Simulation summary

Zr4Ti4N5 [P-4m2, No. 115], point defect C_{N} (next to 2 Ti and 4 Zr), 20% C doping by LDA (VWN) -> average DOS within approximately ±0.4 eV of the Fermi level 0.591 states/eV per atom
(11-20) ordered Mg0.5Zn0.5S surface [R3m, No. 160], 5.8 Å thin film by PET-OMAD-S (machine-learned potential) -> surface formation energy 0.57 J/m²
InGaAl2P4 [R3m], (11-20) surface, 7.9 Å film by HSE06+D3(BJ) -> valence band maximum below the vacuum level 6.03 eV
Ga2AlAs2Sb [Imm2, No. 44], neutral point defect v_{Sb}, 30-site supercell by DFT (PBE) -> calculated occupied-unoccupied gap 0.000 eV
alpha-cristobalite SiO2 [P41212], neutral O vacancy, 24-atom cell, Si-rich by PET-OMat-S (machine-learned potential) -> formation enthalpy 0.87 eV
La4N3H3 [P2/m], (100) surface, 18.0 Å film by DFT (PBEsol) -> surface formation energy 0.73 J/m²
(100) AgInSe2 surface [P4/nmm, No. 129], 7.8 Å thin film by DFT (r2SCAN) -> surface formation energy 0.41 J/m²
CdI2, point defect Al_{Cd} in a sheet, 25% Al-doped, at an in-plane biaxial strain of +2.25% by DFT (PBEsol) (remark: doubtful: the moment doesn't fit the electron count, so bands are partly filled on this k-mesh) -> net spin magnetic moment per cell 0.891 μB, maximum spin magnetic moment on a single atom 0.200 μB
(100) MnFeGe4 surface [I422, No. 97], 5.8 Å thin film by DFT (PBEsol) -> ⟨dNN⟩ 2.412 Å, slab thickness d between the centres of the outermost atoms 4.279 Å, separation of the closest pair of atoms 2.394 Å
Mo2CuAl5 [P4/mmm, No. 123], vanadium dopant on a molybdenum site (next to 8 Al and 4 Cu), 25% V doping by DFT (PBE) -> lattice parameter along the a axis 3.769 Å, c 8.281 Å, mean distance between the dopant and its 12 nearest neighbours 2.699 Å, relative change in volume per atom -0.567 %
P2O5 [Fdd2, No. 43], neutral point defect v_{O} (site 3 of 3), 42-atom supercell, P-rich conditions by DFT (PBEsol) -> formation enthalpy 1.56 eV
Mg2Cd2HgSSe4 [Pm, No. 6] by DFT-LDA -> mh* (harmonic average over directions) 0.161 m0
Al4C2Si [R-3m], (11-20) surface, 7.1 Å film by DFT (PBE) -> ⟨dNN⟩ 2.038 Å, slab thickness d between the centres of the outermost atoms 6.376 Å, separation of the closest pair of atoms 1.927 Å
(110) GaAs surface, 10.2 Å thin film by DFT (r2SCAN) -> surface formation energy 0.73 J/m²; vs experiment: surface energy = 0.87 J/m² ((110) face, fracture energy, fracture experiments)
(001) rock-salt LuS surface [Fm-3m, No. 225], 10.6 Å thin film by r2SCAN+D3(BJ)+SOC (remark: doubtful: it includes the strain energy of another functional's geometry) -> surface formation energy 0.93 J/m²
wurtzite AlSb [P63mc], (11-20) surface, 6.5 Å film by DFT (PBEsol) (remark: doubtful: it includes the strain energy of another functional's geometry) -> surface formation energy 0.60 J/m²